{"compound": "WC", "space_group": "P-6m2", "system": "P trapped at a vacancy of C, P next to 6 W and 8 C", "method": "r2SCAN+rVV10 on rescaled r2SCAN geometries", "remark": "not checked against measurements; the small cell strains the interstitial, raising its energy", "ZPE-uncorrected E_bind(P_i–vacancy) with attraction taken as positive [eV]": 7.55, "trapping energy of interstitial phosphorus at the vacancy (positive if trapping is favourable, including r2SCAN zero-point energy) [eV]": 7.55}
{"compound": "Ti2AlC", "space_group": "P63/mmc", "system": "P trapped at a vacancy of C, P next to 6 Ti", "method": "r2SCAN meta-GGA", "remark": "not checked against measurements", "ZPE-uncorrected E_bind(P_i–vacancy) with attraction taken as positive [eV]": 1.75, "E_bind(P_i–vacancy) incl. ZPE (attraction positive) [eV]": 1.72}
{"compound": "RhSi (rhodium silicide)", "space_group": "Pnma", "system": "P bound to the Rh vacancy, 5 Rh and 3 Si neighbouring P, after migration of one Si from its own sublattice to that of Rh", "method": "r2SCAN meta-GGA", "remark": "not checked against measurements; the lowest interstitial has a host atom off its site, which may take a high barrier to reach; in the undisturbed crystal it would dissolve less, bind to vacancies more strongly and perhaps move faster", "ZPE-uncorrected E_bind(P_i–vacancy) with attraction taken as positive [eV]": 2.34, "E_bind(P_i–vacancy) incl. ZPE (attraction positive) [eV]": 2.34}